Computed values

Q: What does binary-encounter-Bethe (BEB) theory on G0W0 levels//ωB97X-D3(BJ) give for gaseous InH3 (name: indium trihydride) (remark: not checked against measurements)?
A: The electron impact energy at maximum σ_ion is 70 eV.

Q: What does binary-encounter-Bethe (BEB) theory on G0W0 levels//ωB97X-D3(BJ) give for gaseous Sn(OH)(dmamp) (name: (1-dimethylamino-2-methyl-2-propoxo)(hydroxo)tin) (remark: not checked against measurements)?
A: The electron impact energy at maximum σ_ion is 74 eV.

Task: estimate the binary-encounter-Bethe (BEB) theory on Hartree-Fock orbitals with an ωB97M-V threshold result for gaseous AsMe2(SiMe3) (name: dimethyl(trimethylsilyl)arsine) (remark: not checked against measurements).
Answer: electron impact energy at maximum σ_ion 68 eV

Task: estimate the binary-encounter-Bethe (BEB) theory on G0W0 levels//ωB97X-D3(BJ) result for gaseous GaMe(SMe) (name: (methanethiolato)(methyl)gallium) (remark: not checked against measurements).
Answer: electron impact energy at maximum σ_ion 66 eV

Task: estimate the binary-encounter-Bethe (BEB) theory on G0W0 levels//ωB97X-D3(BJ) result for gaseous BF3(OH2) (name: aquatrifluoroboron) (remark: not checked against measurements).
Answer: electron impact energy at maximum σ_ion 112 eV

Q: What does binary-encounter-Bethe (BEB) theory on G0W0 levels//ωB97X-D3(BJ) give for gaseous SiCl4 (name: silicon tetrachloride) (remark: not checked against measurements)?
A: The electron impact energy at maximum σ_ion is 70 eV.

Q: What does binary-encounter-Bethe (BEB) theory on G0W0 levels//ωB97X-D3(BJ) give for gaseous SbH(iPr)2 (name: hydridodiisopropylantimony) (remark: not checked against measurements)?
A: The electron impact energy at maximum σ_ion is 66 eV.

Task: estimate the binary-encounter-Bethe (BEB) theory on G0W0 levels//ωB97X-D3(BJ) result for gaseous Ga(SH)3 (name: tris(sulfanyl)gallium) (remark: not checked against measurements).
Answer: electron impact energy at maximum σ_ion 64 eV

Q: What does binary-encounter-Bethe (BEB) theory on G0W0 levels//ωB97X-D3(BJ) give for gaseous Zn(NEt2) (name: (diethylamido)zinc) (remark: not checked against measurements)?
A: The electron impact energy at maximum σ_ion is 76 eV.

Task: estimate the binary-encounter-Bethe (BEB) theory on G0W0 levels//ωB97X-D3(BJ) result for gaseous Zn(OH)(acac) (name: (acetylacetonato)(hydroxo)zinc) (remark: not checked against measurements).
Answer: electron impact energy at maximum σ_ion 92 eV

Q: What does binary-encounter-Bethe (BEB) theory on G0W0 levels//ωB97X-D3(BJ) give for gaseous SbH2(OEt) (name: ethoxodihydridoantimony) (remark: not checked against measurements)?
A: The electron impact energy at maximum σ_ion is 69 eV.

Task: estimate the binary-encounter-Bethe (BEB) theory on G0W0 levels//ωB97X-D3(BJ) result for gaseous NSi2H6 (name: disilylaminyl radical) (remark: not checked against measurements).
Answer: electron impact energy at maximum σ_ion 65 eV

Task: estimate the binary-encounter-Bethe (BEB) theory on G0W0 levels//ωB97X-D3(BJ) result for gaseous SiH2(OH)2 (name: dihydroxysilane) (remark: not checked against measurements).
Answer: electron impact energy at maximum σ_ion 84 eV